First-principles data

## AgNi2F6 (space group P-1)
r2SCAN+U results
elastic modulus c$_{44}$: 29.8 GPa
elastic modulus c$_{55}$: 24.7 GPa
elastic modulus c$_{66}$: 12.7 GPa
elastic modulus c$_{14}$: -1.0 GPa
elastic modulus c$_{15}$: 7.2 GPa
elastic modulus c$_{16}$: -0.7 GPa

## CoRhPt (space group I4mm)
r²SCAN results
elastic modulus c$_{11}$: 438 GPa
elastic modulus c$_{12}$: 117 GPa
elastic modulus c$_{13}$: 183 GPa
elastic modulus c$_{33}$: 315 GPa
elastic modulus c$_{44}$: 136 GPa
elastic modulus c$_{66}$: 74.7 GPa